ZrNbGa [I4/mmm] / DFT-HSE06 / volume per atom: 18.8 Å³ per atom